Calculated properties

[HSE06] NaSe (sodium diselenide) in R3m: density = 3.261 g/cm³, mean distance to the nearest neighbour = 2.695 Å, lattice constant a = 4.639 Å, lattice constant c = 16.71 Å, mean distance from the Se site to its first shell of neighbours = 2.429 Å [lab value: NaSe (Li2O2 type, P63/mmc): density = 3.35 g/cm³]
[r²SCAN] Rb2CdBr4 in I4/mmm: density = 3.870 g/cm³, mean distance to the nearest neighbour = 2.938 Å, lattice constant a = 5.518 Å, lattice constant c = 17.00 Å, mean distance from the Cd site to its 6 nearest neighbours = 2.753 Å
[HSE06] ScGa2AlO6 in C2/m: density = 5.028 g/cm³, mean distance to the nearest neighbour = 1.851 Å, lattice constant a = 9.068 Å, lattice constant b = 5.351 Å, lattice constant c = 4.865 Å, β of the conventional cell = 120.7 °
[r²SCAN] K3RbPd2H4 in Amm2: density = 3.248 g/cm³, mean distance to the nearest neighbour = 2.151 Å, lattice constant a = 5.875 Å, lattice constant b = 5.880 Å, lattice constant c = 12.42 Å, mean distance from Rb to its 5 nearest neighbours = 2.919 Å
[r²SCAN] La2AlSi2 in Immm: density = 5.082 g/cm³, mean distance to the nearest neighbour = 2.780 Å, lattice constant a = 4.257 Å, lattice constant b = 5.806 Å, lattice constant c = 9.544 Å, mean distance from the Al site to its 4 nearest neighbours = 2.718 Å
[HSE06] In3VSe4 in I-43m: density = 5.146 g/cm³, mean distance to the nearest neighbour = 2.596 Å, lattice constant a = 7.714 Å, mean distance from the In site to its 4 nearest neighbours = 3.150 Å
[r²SCAN] CdZn2S2Se in I-4m2: density = 4.756 g/cm³, mean distance to the nearest neighbour = 2.402 Å, lattice constant a = 3.973 Å, lattice constant c = 17.09 Å, mean distance from the Cd site to its 4 nearest neighbours = 2.534 Å
[PBEsol] CuAgCl2 in P-4m2: density = 4.663 g/cm³, mean distance to the nearest neighbour = 2.357 Å, lattice constant a = 3.802 Å, lattice constant c = 5.970 Å, mean distance from the Cu site to its 4 nearest neighbours = 2.291 Å
[r²SCAN] CsAg2Cl2I in P21/m: density = 4.546 g/cm³, mean distance to the nearest neighbour = 2.802 Å, lattice constant a = 7.797 Å, lattice constant b = 5.863 Å, lattice constant c = 9.250 Å, β of the conventional cell = 109.3 °
[r²SCAN] BGaAl3As5 in Imm2: density = 4.247 g/cm³, mean distance to the nearest neighbour = 2.369 Å, lattice constant a = 3.871 Å, lattice constant b = 3.872 Å, lattice constant c = 27.97 Å, mean distance from the B site to its 4 nearest neighbours = 2.240 Å
[r²SCAN] WAlSe2S2 in Cmmm: density = 5.792 g/cm³, mean distance to the nearest neighbour = 2.396 Å, lattice constant a = 7.872 Å, lattice constant b = 9.058 Å, lattice constant c = 3.481 Å, mean distance from S to its 3 nearest neighbours = 2.347 Å
[r²SCAN] Cu2In2STe2Se in P1: density = 5.696 g/cm³, mean distance to the nearest neighbour = 2.443 Å, lattice constant a = 5.942 Å, lattice constant b = 5.946 Å, lattice constant c = 7.295 Å, mean distance from Se to its 4 nearest neighbours = 2.541 Å